* Ga2BiS4 in P4/nnc, No. 126: r2SCANh (remark: without LO-TO splitting) ω_max(Γ) 406 cm⁻¹
* Ni2Sc7Te2 in Imm2, No. 44: r²SCAN enthalpy of formation -0.7 eV/atom
* MoNb2O6 in P2/c, No. 13: r2SCAN+U shear elastic modulus 90 GPa, modulus of elasticity 232 GPa
* SnZr3O8 in P-43m, No. 215: r²SCAN theoretical energy gap 4.6 eV
* YAlS3 in Pnma: r²SCAN mean atomic volume 21 Å^3/atom
* SnPbTeSe in R3m, No. 160, (11-20) face: r2SCAN+rVV10 surface formation energy 0.4 J m⁻²
* ZrOS in P2_13, No. 198: r2SCAN+rVV10 highest AO figure of merit for longitudinal acoustic waves 2.59 10⁻¹⁵ s³/kg, largest Brillouin scattering figure of merit n⁷p²/ρv 129.3 10⁻⁹ m² s/kg, mean refractive index change per unit pressure 3.03 10⁻³ per GPa, largest stress-optical coefficient 7.20 per TPa
* CdGaON in Pca21: r²SCAN mean atomic volume 13 Å^3/atom
* Bi4Mg5Sr in P-3m1, No. 164, (10-12) face: r2SCAN+rVV10 surface formation energy 0.5 J m⁻²
* TlRb2SbBr6 in Fm-3m, No. 225: r2SCAN+rVV10 density ρ 4.10 g/cc, signed distance to the hull of all other phases (positive above) 74 meV atom⁻¹, cohesive energy 2.79 eV/atom
* Sc4Bi3Te in Cmmm: r2SCAN+rVV10 bulk modulus 67 GPa
* osarsite (OsAsS) in P2_1/c, No. 14: a photodiode's simulation (drift-diffusion, with HSE06's gap and AMSET on r2SCAN's bands) (remark: for evenly absorbed light, since the calculation absorbs none) photodiode f_3dB 2.75 GHz, saturation photocurrent density 1011.9 A/cm²
* BaC4O4 in I4/mcm, No. 140: r2SCAN+rVV10 density ρ 3.35 g/cc, signed distance to the hull of all other phases (positive above) 327 meV atom⁻¹, cohesive energy 6.23 eV/atom
* Mg2GeO4 in Fd-3m, No. 227, temperature: 300, grain: 20: PBEsol lattice thermal conductivity along the most conductive direction at 300 K from the Boltzmann transport equation with PBEsol 30.90 W/(m·K), orientation-averaged κph at 300 K with all elements monoisotopic, from PBEsol Boltzmann transport 32.28 W/(m·K), four-phonon scattering fraction for heat-carrying phonons at 300 K (BTE, PBEsol) 2.9 %, mean free path at which the normalised cumulative κph reaches 0.5 at 300 K in PBEsol BTE calculations 104.9 nm, lattice thermal conductivity along the a axis at 300 K from the Boltzmann transport equation with the PBEsol functional 30.90 W/(m·K), b-axis lattice thermal conductivity κ_lat at 300 K (PBEsol, phonon BTE) 30.90 W/(m·K)
* PbOsSc2 in Fm-3m, No. 225: r²SCAN plasma frequency anisotropy ωp,mid/ωp,max along the principal axes 1, solar absorptance of a flat surface 46 %, T_vis (daylight, 10 nm thick film) 23 %, plasmonic FOM (−Re ε/Im ε) at 633 nm 0.00, 633 nm reflectivity 42 %, absolute reflectance anisotropy between polarizations at 633 nm 0 points
* Cu2SiS3 in Cmc2_1, No. 36: r²SCAN r2SCAN-BTE phonon thermal conductivity at 300 K, maximised over all directions 6.46 W/(m·K), lattice thermal conductivity enhancement on isotopic purification at 300 K (r2SCAN) 0.46 %
* AlScO3 in P6_3cm, No. 185, temperature: 900, carriers: electrons, doping: 19: r2SCAN's bands with HSE06's correction to the gap (with spin-orbit coupling) theoretical band-gap energy (incl. SOC) 6.34 eV
* Ga8Pd3Ho3 in Immm, No. 71, (0 1 1) face: r²SCAN surface formation energy 1.4 J m⁻²
* Nb2Se3 in P2_1/m, No. 11: r2SCAN+rVV10 bulk modulus 81 GPa
* GaScO3 in P6_3cm, No. 185: r2SCAN+rVV10 shear elastic modulus 93 GPa, modulus of elasticity 241 GPa
* Hf2GaC in P63/mmc: r²SCAN density ρ 11.24 g/cc, signed distance to the hull of all other phases (positive above) 20 meV atom⁻¹, cohesive energy 6.64 eV/atom, density of states at the Fermi energy 0.25 per eV per atom
* CuTiHf in P4/nmm, No. 129: r²SCAN density ρ 9.55 g/cc, signed distance to the hull of all other phases (positive above) 11 meV atom⁻¹, cohesive energy 5.12 eV/atom, density of states at the Fermi energy 0.48 per eV per atom
* GeAs3S6 in R3: r2SCAN, for the best-conducting or the mean polarisation interband onset energy (interband ε₂ = 1, best-conducting or average polarisation) 0.73 eV, energy of the lowest-lying plasmon mode for the most conducting or the mean polarization 0.53 eV
* Pd3PbO6 in Cmmm, No. 65: r²SCAN density ρ 8.42 g/cc, signed distance to the hull of all other phases (positive above) 24 meV atom⁻¹, cohesive energy 3.89 eV/atom, density of states at the Fermi energy 0.59 per eV per atom
* MnCuCl3 in C2/m, No. 12: r2SCAN+U+rVV10 bulk modulus 34 GPa
* VTaSr2O6 in I4/m, No. 87: r2SCAN+U bulk modulus 173 GPa
* CdCu2GeSeS3 in Cm, No. 8: r²SCAN r2SCAN-BTE phonon thermal conductivity at 300 K, maximised over all directions 4.79 W/(m·K)
* ZnMg3O4 in I4/mmm, No. 139: r2SCAN, of the electrons alone, at long wavelengths double refraction 0.021, optical refractive index 1.845
* CdMgSe2 in Pna2_1, No. 33: HSEsol ε∞ 5.07, lowest optical phonon frequency ω_opt(Γ) 41 cm⁻¹, ω_max(Γ) with LO–TO splitting 318 cm⁻¹
* SnCdK2O4 in C2, No. 5: r²SCAN bulk modulus 40 GPa
* SnAl2O5 in Cmcm, No. 63: r2SCANh (remark: without LO-TO splitting) ω_max(Γ) 895 cm⁻¹
* InV3N in Pm-3m, No. 221: Meep, on r2SCAN dense-line contrast of the mask 92.9 %, two-pitch best-focus delta of the mask 7.8 nm